Simulation summary

Formula  Space group  Functional  Result
CuRuLa2N  P4/mmm  r2SCAN meta-GGA  elastic modulus c11 164 GPa; elastic modulus c12 49.6 GPa; elastic modulus c13 53.8 GPa; elastic modulus c33 342 GPa; elastic modulus c44 23.5 GPa; elastic modulus c66 30.0 GPa
Mg3Ga4Al  Pmma  r2SCAN meta-GGA  elastic modulus c44 17.1 GPa; elastic modulus c55 13.3 GPa; elastic modulus c66 16.4 GPa
Fe4MoTi  F-43m  r2SCAN meta-GGA  elastic modulus c11 276 GPa; elastic modulus c12 107 GPa; elastic modulus c44 106 GPa
UB2C  Pmma  r2SCAN meta-GGA  elastic modulus c44 116 GPa; elastic modulus c55 181 GPa; elastic modulus c66 145 GPa
Rb3GdB2O6  P-3m1  r2SCAN meta-GGA  elastic modulus c11 156 GPa; elastic modulus c12 39.2 GPa; elastic modulus c13 18.4 GPa; elastic modulus c33 50.5 GPa; elastic modulus c44 2.6 GPa; elastic modulus c14 0.3 GPa
AgTaO2F2  P21/m  r2SCAN meta-GGA  elastic modulus c44 11.8 GPa; elastic modulus c55 18.2 GPa; elastic modulus c66 27.2 GPa; elastic modulus c15 7.6 GPa; elastic modulus c25 10.6 GPa; elastic modulus c35 18.0 GPa
Bi4Te3  R-3m  r2SCAN+rVV10  elastic modulus c11 72.5 GPa; elastic modulus c12 21.9 GPa; elastic modulus c13 22.4 GPa; elastic modulus c33 34.6 GPa; elastic modulus c44 22.8 GPa; elastic modulus c14 -12.4 GPa
SnBa2S5  P21/c  r2SCAN+rVV10  elastic modulus c44 22.9 GPa; elastic modulus c55 22.4 GPa; elastic modulus c66 26.5 GPa; elastic modulus c15 0.7 GPa; elastic modulus c25 -3.8 GPa; elastic modulus c35 -1.5 GPa
Ti3CaO7  Pnma  r2SCAN meta-GGA  elastic modulus c11 32.1 GPa; elastic modulus c12 31.9 GPa; elastic modulus c13 8.6 GPa; elastic modulus c22 243 GPa; elastic modulus c23 21.4 GPa; elastic modulus c33 188 GPa
Ag3BaAs2  C2/m  r2SCAN meta-GGA  elastic modulus c11 102 GPa; elastic modulus c12 45.5 GPa; elastic modulus c13 51.9 GPa; elastic modulus c22 97.9 GPa; elastic modulus c23 42.9 GPa; elastic modulus c33 88.0 GPa
EuGe  Cmcm  r2SCAN meta-GGA  elastic modulus c44 24.6 GPa; elastic modulus c55 56.5 GPa; elastic modulus c66 27.2 GPa
ZnNi2O5  C2/m  r2SCAN+U  elastic modulus c11 107 GPa; elastic modulus c12 55.5 GPa; elastic modulus c13 33.1 GPa; elastic modulus c22 218 GPa; elastic modulus c23 40.2 GPa; elastic modulus c33 88.7 GPa
GaAuS2  R-3m  r2SCAN meta-GGA  elastic modulus c11 108 GPa; elastic modulus c12 40.6 GPa; elastic modulus c13 51.1 GPa; elastic modulus c33 326 GPa; elastic modulus c44 9.3 GPa; elastic modulus c14 9.3 GPa
InCdBr3  Pnma  r2SCAN+rVV10  elastic modulus c44 11.4 GPa; elastic modulus c55 10.3 GPa; elastic modulus c66 16.6 GPa
MoCaN3  C2/m  r2SCAN meta-GGA  elastic modulus c44 59.0 GPa; elastic modulus c55 55.6 GPa; elastic modulus c66 53.6 GPa; elastic modulus c15 -15.9 GPa; elastic modulus c25 3.5 GPa; elastic modulus c35 -1.4 GPa
PtCuF6  P-1  r2SCAN meta-GGA  elastic modulus c45 -10.2 GPa; elastic modulus c46 -5.7 GPa; elastic modulus c56 7.8 GPa
AuRbO2  Cmcm  r2SCAN meta-GGA  elastic modulus c44 17.8 GPa; elastic modulus c55 6.6 GPa; elastic modulus c66 7.0 GPa
InZn3Sr2Ge4  P-4m2  r2SCAN meta-GGA  elastic modulus c11 84.1 GPa; elastic modulus c12 64.4 GPa; elastic modulus c13 30.3 GPa; elastic modulus c33 126 GPa; elastic modulus c44 38.5 GPa; elastic modulus c66 25.6 GPa
Na4SiO4  P-1  r2SCAN meta-GGA  elastic modulus c11 120 GPa; elastic modulus c12 36.0 GPa; elastic modulus c13 40.5 GPa; elastic modulus c22 119 GPa; elastic modulus c23 45.5 GPa; elastic modulus c33 106 GPa
Sr2CuF7  C2/c  r2SCAN meta-GGA  elastic modulus c11 90.7 GPa; elastic modulus c12 35.9 GPa; elastic modulus c13 20.7 GPa; elastic modulus c22 53.5 GPa; elastic modulus c23 16.2 GPa; elastic modulus c33 56.1 GPa
SnAu4La2Sb  P-3m1  r2SCAN meta-GGA  elastic modulus c11 118 GPa; elastic modulus c12 87.8 GPa; elastic modulus c13 63.8 GPa; elastic modulus c33 107 GPa; elastic modulus c44 32.2 GPa; elastic modulus c14 -2.7 GPa
Ir3Ge  I4/mcm  r2SCAN meta-GGA  elastic modulus c11 464 GPa; elastic modulus c12 210 GPa; elastic modulus c13 222 GPa; elastic modulus c33 493 GPa; elastic modulus c44 105 GPa; elastic modulus c66 132 GPa
Y2Sc  Cm  r2SCAN meta-GGA  elastic modulus c44 27.3 GPa; elastic modulus c55 31.7 GPa; elastic modulus c66 28.3 GPa; elastic modulus c15 -3.1 GPa; elastic modulus c25 6.0 GPa; elastic modulus c35 2.4 GPa
NiCu4Si2S7  P1  r2SCAN meta-GGA  elastic modulus c45 2.0 GPa; elastic modulus c46 1.6 GPa; elastic modulus c56 -3.3 GPa